WCoSi (Pnma); r²SCAN+rVV10; εd of occupied Co states -2.48 eV